Computed values

Within DFT-PBE, hexagonal PtSn (+2% uniaxial strain along [11-20]) is found to have a c of 5.501 Å, a density of 12.43 g/cm3, a mean nearest-neighbor separation of 2.767 Å, a minimum first-shell coordination distance d_min of Sn of 2.783 Å, a d_max from Sn to its first coordination shell of 2.788 Å and an average lateral strain of -0.783 %. Experimentally, unstrained PtSn (NiAs type, P63/mmc) has a = 4.1, c = 5.43 Å. Experimentally, unstrained PtSn (niggliite, nickeline group, P63/mmc) has a density of 13.18 g/cm³.
Within revPBE, Ca₂MoNiSb₄ in P-4m2, tetragonal (at 6 GPa) is found to have a near-Fermi-level density of states (DOS, window half-width ≈ 0.2 eV) of 0.479 states/eV per atom.
Within GFN1-xTB (tight binding), B₆NP₅ in Cm, monoclinic is found to have a V/N of 10.8 Å3/atom.
A 2D form of O₂W was studied in PET-OMAD-S (machine-learned potential), where its mean in-plane stiffness (2D Young's modulus) equals 242.4 N/m.